First-principles data

Within rev-vdW-DF2, the band of the Si-H stretch of SiH3 bonded to Si (one mode per cell) at the reacting site after the step Si2H6(g) → SiH3* + SiH3* (at two bonded surface atoms (bare Si and bare Ge)) on Si(110) slab with H atoms on the remaining surface sites (1.3 nm² cell) (remark: the product may have lower forms) is found to have a mean length of the bonds involved in the stretch of 1.491 Å.
Within HSE06, a defect pair of titanium replacing hafnium and interstitial lithium in monoclinic HfO₂ (in its lowest form at each charge) (remark: the supercell may bias an open shell's anisotropy; not checked against measurements) is found to have a formation energy relative to the unstrained crystal at -1.5% hydrostatic volume strain, defect charge 0 of -6 meV, a formation energy relative to the unstrained crystal at +1.5% hydrostatic volume strain, defect charge 0 of 7 meV, an E_form(ε_biax = -2%) − E_form(ε_biax = 0), (001) plane, q = 0 of -12 meV, an E_form(ε_biax = +2%) − E_form(ε_biax = 0), (001) plane, q = 0 of -24 meV, a change in defect formation energy at -1% strain under uniaxial stress along [100], charge state 0 of 12 meV and a change in defect formation energy at +1% strain under uniaxial stress along [100], charge state 0 of -14 meV.
crystalline InGaZnO₄ (R3m) at a substitutional Sc doping level of 1.4×10²¹/cm³ (Ga-site fraction 11.1%) (crystal with Ga and Zn in separate layers, periodic array of neutral dopants, at the undoped r2SCAN lattice, no spin-orbit coupling) was studied in LAK on r2SCAN geometries (remark: not checked against measurements), where its ratio of doped to pristine conduction band velocity where EF would lie with one electron per dopant, corrected for the array's zone folding equals 0.99, its conduction-band unfolding weight at the nominal Fermi energy for one electron per impurity equals 97 %, its Sc-derived fraction of the conduction band (CB) at the nominal Fermi level for one electron per impurity equals 0.8 % and its pre-doping CB weight on the replaced atom at EF for 1 e⁻ per dopant equals 1.9 %.
Within rev-vdW-DF2, SiH2Cl2 adsorbed on Ni/Si-terminated NiSi(111) precovered with 7.8 Ni per nm² (1.16 nm² cell) (remark: a pose with a barely broken bond is lower; an adsorbed state may be short-lived; it may split as it lands) is found to have a shortest Cl-Ni distance (adsorbate Cl, surface Ni) of 2.57 Å, a shortest Si-Ni distance (adsorbate Si, surface Ni) of 2.20 Å, a shortest H-Ni distance (adsorbate H, surface Ni) of 1.55 Å, a maximum Cl-Si bond length within the adsorbate of 2.16 Å and a maximum Si-H bond length within the adsorbate of 1.78 Å.
Within ωB97M-V//r2SCAN+rVV10 with a CCSD(T) cluster correction, the etch step (*O)3Si(OH) + HF(g) + NH3(g) → (*O)2SiF(OH) + *OH + NH3(g) (HF breaking the Si-O back bond, with NH3 as the proton's relay) on amorphous SiO2 with 4.1 OH per nm² (at a site where one Si atom starts bonded to O at 1.60, O at 1.63, O at 1.64, O at 1.64 Å, 1.45 nm² cell) (remark: not checked against measurements; a proton is already shared or passed in the adsorbed state; one patch of a glass that a learned potential made; one site of one small amorphous model; the surface is metastable, as it has a lower form) is found to have a total co-adsorption energy of the two molecules in the initial state, negative for binding of -1.55 eV.
Within rev-vdW-DF2, an ordered monolayer of the carboxylic acid C5H10O2 (R-COOH → RCOO* + H*, R = butyl, H* on a surface anion) on bare MgO(100) (3.79 molecules per nm², 1 per cell) (remark: not checked against measurements) is found to have a SAM formation energy per molecule vs the unfunctionalized surface and gas-phase precursor (negative if exothermic) of -1.63 eV and a reaction energy per unit area relative to the uncoated surface and gas-phase molecules (negative = favorable) of -6.2 eV/nm².
the surface reaction Mo(NH₃)(CO)₅(ads) → Mo(CO)₅(ads) + NH₃(ads) on Mo/N-terminated β-Mo₂N(001) was studied in harmonic transition-state theory on rev-vdW-DF2 (remark: this method missed its lab check on barriers; the program warned about an electronic state; only an estimate, as no saddle converged; further bonds break past the saddle), where its log10 of the reverse reaction rate per site in s⁻¹ at unit coverages and 300 °C equals -4.1.
H_i near SiO₂/4H-SiC on the polar (0001) and (0001̄) faces (model 3) (2.4 Å into the amorphous SiO2 from interface 2, the C face, (000-1), of 4H-SiC against SiO2, bonded to 1 O at charge +1, bonded to 1 O at charge -1) was studied in HSE06 (remark: one site in one model; includes a wider rearrangement of the stack; its rebonding leaves an atom further out short of a bond; involves a charge that breaks a bond of the interface's own; the H stays a proton, with its electrons on the stack's own atoms; its depth differs with its charge; this method missed its lab check), where its thermodynamic charge-state transition energy (+1/0) measured from the valence band top of 4H-SiC equals 1.05 eV, its E_CBM − ε(+1/0) in 4H-SiC equals 2.09 eV, its +1/0 trap level above the valence band edge of amorphous SiO₂ equals 3.62 eV and its E_CBM(a-SiO₂) − ε(+1/0) equals 3.85 eV.
aqueous [Ca(C10H12N2O8)(H2O)2]²⁻ (dodecahedral, singlet, ligand bound by 2 amine N and 4 carboxyl O; ligand, in any protonation state: ethylenediaminetetraacetate) was studied in ωB97M-V/SMD//B3LYP-D4 with no outer waters, where its ε_HOMO equals -8.990 eV, its lowest virtual orbital energy εL (possibly a diffuse state) equals 0.753 eV, its ΔE_solv (continuum model) equals -774.6 kJ mol⁻¹ and its magnitude of the dipole moment with the center of mass as origin equals 4.44 D.
a substitutional selenium impurity at the Σ5 (210)[001] symmetric tilt grain boundary in face-centered cubic copper (one Se atom per 0.14 nm² of boundary, pulled along its normal at 0 K with the lateral lattice held, 30-site bicrystal 3.6 Å across at its narrowest with boundaries 12 Å apart) was studied in PBEsol (remark: not checked against measurements), where its last normal stress before it first gives way equals 8.9 GPa.
N on As's site next to Zn on Ga's site in zinc-blende GaAs in F-43m (charge -1, atom: Zn with 1 N at 2.12 Å and 3 As at 2.51 Å, part of the defect) was studied in PBEsol ΔSCF on r2SCAN geometries (remark: such values missed their lab check, which had only other elements; one k-point can split like atoms by about 0.3 eV), where its Zn 2p XPS chemical shift vs. Zn on the Ga site (q = -1) equals 0.14 eV.
An O atom (bonded to 3 In and 1 Zn; 3.21 Å from the defect) at an O vacancy (charge +2; the missing O was bonded to 3 In and 1 Zn; nearest metals In at 2.3 Å, In at 2.5 Å, In at 2.6 Å, In at 2.8 Å and Zn at 2.9 Å) in amorphous In-Zn mixed oxide with a molar In-to-Zn ratio of 2:1 was studied in r2SCAN (remark: not checked against measurements; a learned potential made the glass; includes a lasting rearrangement of the glass; without the cell's charged background, about 0.2 eV higher per unit of positive charge; with the core hole its sign may differ), where its O 1s binding energy shift in the initial-state approximation, relative to the O mean in the pristine film equals -0.27 eV and its initial-state contribution to the O 1s binding energy shift, referenced to the same atom with no defect present equals -0.03 eV.
Boron replacing tin in inverse spinel Zn₂SnO₄ in P4₁22, no. 91 (with the pure elements as reservoirs) was studied in HSE06 (remark: not converged with the cell's size; not checked against measurements), where its defect formation energy at the valence band maximum (q = +3) equals -1.35 eV.
Within HSE06 on r2SCAN geometries, an In atom (bonded to 6 O; 3.72 Å from the defect) at an O vacancy holding two H (charge +2; as one H on metal and a hydroxyl; the missing O was bonded to 2 Ga and 1 Zn; nearest metals Ga at 1.8 Å, Zn at 1.9 Å, Ga at 2.8 Å, Ga at 3.2 Å and In at 3.5 Å) in amorphous In-Ga-Zn oxide (In:Ga:Zn = 10:1:1) (remark: such values missed their lab check, which had only other elements; a learned potential made the glass) is found to have a ¹¹⁵In nuclear quadrupole coupling constant (C_Q) of 193 MHz.
the reaction Cu(Me-amd)* → Cu(CH3NC(CH3)NCH2)* + H* on Al/Cu-terminated η2-CuAl(001) (axes b < c < a) (Me-amd: N,N'-dimethylacetamidinate) was studied in harmonic transition-state theory on RPBE//rev-vdW-DF2 (remark: the barrier may be too low, as DFT didn't follow the whole path), where its lg(k_fwd/s⁻¹) at 200 °C equals -0.3, its lg(k_fwd/s⁻¹) at 300 °C equals 2.0, its lg(k_fwd/s⁻¹) at 400 °C equals 3.7, its log10 of the reverse reaction rate per site in s⁻¹ at unit coverages and 300 °C equals 2.6 and its log10 of the reaction probability per incident gas molecule at 300 °C equals 0.0.
Within LAK on r2SCAN geometries, a Zn atom (bonded to 5 O; 3.26 Å from the defect) at an O vacancy with one H 2.3 Å away (charge +1; as H on metal; the missing O was bonded to 1 In, 1 Ga and 2 Zn; the metals nearest to the vacant site are Ga at 2.0 Å, Zn at 2.2 Å, Zn at 2.4 Å, In at 3.0 Å and Ga at 3.1 Å) in InGaZnO₄ in the amorphous state (remark: such values missed their lab check; a learned potential made the glass) is found to have a QCC C_Q for Zn-67 of 16.4 MHz.
Within r2SCAN, an O atom (bonded to 3 Ga; 2.60 Å from the defect) at interstitial H (charge -1; as H on metal; nearest metals Zn at 1.6 Å, Zn at 1.7 Å, Ga at 3.2 Å, Ga at 3.2 Å and Ga at 3.5 Å) in amorphous Ga-Zn mixed oxide with a molar Ga-to-Zn ratio of 1:1 (remark: not checked against measurements; a learned potential made the glass; usually not the lowest form at this charge; includes a lasting rearrangement of the glass; without the cell's charged background, about 0.2 eV higher per unit of positive charge; with the core hole its sign may differ) is found to have an O 1s binding energy shift in the initial-state approximation, relative to the O mean in the pristine film of 0.45 eV and an initial-state contribution to the O 1s binding energy shift, referenced to the same atom with no defect present of -0.21 eV.
An N atom (bonded to C and W, and to Si of the surface) of intact adsorbed W(NtBu)2(NMe2)2 on bare (0001) face of beta-Si₃N₄ (coverage 0.67 per nm²) was studied in HSE06 ΔSCF on r2SCAN+rVV10 geometries (remark: its lab check passed, but had no case like this; the surface is metastable, as it has a lower form; partly dissociated, with a bond stretched by over 18%; less sure, as electrons probably drifted into a level that the hole pulls down), where its N 1s binding energy (referenced to the vacuum level of the adsorbate-free surface, calibrated to one measured line) equals 402.85 eV and its EB(N 1s) − EB(substrate N 1s) equals 0.19 eV.
Within r2SCAN+rVV10, the reaction Al-N + CH3OH → Al-OCH3 + H-N of one molecule with one Al-N bond in AlN in the amorphous state (at one 1.9 Å bond picked for a low transition state, with the attacked Al bonded to 4 N, and the leaving N to 5 Al at angles of 85°, 96°, 104° and 133° to the bond, in the product) (remark: a learned potential made the glass; other bonds change too; the attacked bond doesn't fully break) is found to have an attacked-Al Bader charge of 2.42 e, an AIM charge on the departing nitrogen atom of -2.23 e, a q_Bader(O of the molecule) of -1.38 e and a Bader charge of the transferred hydrogen of 0.48 e.
Within r2SCAN+rVV10, ZrO₂, polar orthorhombic Pca21 structure, O sublattice 3.12% vacant with no charge compensation ((001) film at 0% biaxial strain, Zr32O62 cell, uniform polarization reversal with the polar and spacer layers swapping roles) is found to have a cell volume per cation at the saddle point of 33.95 Å3 and a calculated energy band gap (at the transition state) of 1.35 eV.
Within ωB97M-V/SMD//B3LYP-D4, H₃PO₄-induced splitting of Si(OH)₂F-OSiH₃ (SiO₂ model cluster) at its Si–O bond under aqueous conditions (no further explicit waters, etchant at 1 mol/L, associative path) (remark: this method missed its lab check) is found to have an electronic energy of the pre-reaction complex with respect to the separated reactants of -41.8 kJ mol⁻¹, a ΔE_elec of TS1 (Si-O formation) vs. separated reactants of -24.2 kJ mol⁻¹, a first-intermediate (adduct) electronic energy relative to the free reactants of -28.3 kJ mol⁻¹, a ΔE(TS2, H transfer) relative to separated reactants of 6.1 kJ mol⁻¹, an Eel(INT2, adduct) − Eel(separated reactants) of -8.6 kJ mol⁻¹ and an electronic energy of TS3 (Si-O bond cleavage) relative to the separated reactants of -7.9 kJ mol⁻¹.
Within rev-vdW-DF2, OOH adsorbed on Ir(111) precovered with 3.1 acac per nm² (1.61 nm² cell, acac: acetylacetonate) (remark: the layer rearranges into a lower form than its reference; an adsorbed state may be short-lived; the layer has a lower arrangement that the search missed; the search may have missed a lower arrangement of the layer) is found to have a q_Bader(ads) of -0.54 e, a Δφ on adsorption of 0.00 eV and a maximum harmonic vibrational wavenumber of the adsorbate of 3222 cm⁻¹.
Within r2SCAN, an In atom (bonded to 6 O; to 5 O without the defect; 3.92 Å from the defect) at an O vacancy holding two H (charge 0; as two H on metals; the missing O was bonded to 1 In and 2 Zn; nearest metals Zn at 1.9 Å, In at 2.1 Å, Zn at 2.1 Å, Zn at 2.8 Å and Zn at 3.0 Å) in amorphous mixed oxide of indium, gallium and zinc in the atomic proportions 5:1:6 (remark: not checked against measurements; a learned potential made the glass; includes a lasting rearrangement of the glass; with the core hole its sign may differ) is found to have an In 1s binding energy shift in the initial-state approximation, relative to the In mean in the pristine film of 0.06 eV and an initial-state contribution to the In 1s binding energy shift, referenced to the same atom with no defect present of -0.32 eV.
Within r2SCAN+rVV10, enol-form Hacac on the clean Nb(110) surface (coverage 0.81 per nm², intact) (remark: at best metastable, as a reacted form is lower in r2SCAN+rVV10) is found to have a total Bader charge summed over the adsorbate atoms, net of nuclear charge of -1.79 e and a ΔΦ of -0.85 eV.